Compound & Symmetry & System & Functional & Result \\
\hline
In2PAs & P-4m2 & - & revPBE+D3(BJ) & lowest zone-centre optic mode frequency (negative when imaginary) 49.81 cm⁻¹ \\
KAg3O2 & P-3m1 & - & MACE-MPA-0 (machine-learned potential) & lowest zone-centre optic mode frequency (negative when imaginary) -36.21 cm⁻¹ \\
ordered Cd0.5Hg0.5S & P3m1 & biaxially strained by +1.5% in the (0001) plane & PET-OMAD-S (machine-learned potential) & lowest zone-centre optic mode frequency (negative when imaginary) 28.60 cm⁻¹ \\
WSeTe & - & sheet, uniaxial strain of +0.75% parallel to the shortest primitive vector & Stillinger-Weber (force field) & lowest zone-centre optic mode frequency (negative when imaginary) 130.6 cm⁻¹ \\
ZnHg5S6 & Pm & - & Stillinger-Weber (force field) & lowest zone-centre optic mode frequency (negative when imaginary) 43.63 cm⁻¹ \\
Ga2AlP3 & P3m1 & biaxially strained by -1% in the (0001) plane & GFN1-xTB (tight binding) & lowest zone-centre optic mode frequency (negative when imaginary) 66.44 cm⁻¹ \\
ordered K0.5Li0.5TaO3 & C2 & - & SevenNet-0 (machine-learned potential) & lowest zone-centre optic mode frequency (negative when imaginary) 51.78 cm⁻¹ \\
ordered AlP0.25As0.5Sb0.25 & Pm & - & DFT-PBEsol & lowest zone-centre optic mode frequency (negative when imaginary) 50.15 cm⁻¹ \\
LiCuCl2 & P4/mmm & - & optB88-vdW & lowest zone-centre optic mode frequency (negative when imaginary) 44.99 cm⁻¹ \\
ordered Hf0.5Zr0.5O2 & I4_1/a & - & DFT-PBEsol & lowest zone-centre optic mode frequency (negative when imaginary) 85.54 cm⁻¹; ε_∞ (isotropic average) 5.365; orientationally averaged refractive index in the long-wavelength limit 2.316; birefringence (n_e − n_o) -0.116 \\
Mg2TiSiO6 & R3 & +1% uniaxial strain along [0001] & DFT-PBE & lowest zone-centre optic mode frequency (negative when imaginary) 222.4 cm⁻¹ \\
orthorhombic cadmium diphosphide & - & - & DFT-PBE & lowest zone-centre optic mode frequency (negative when imaginary) 56.25 cm⁻¹ \\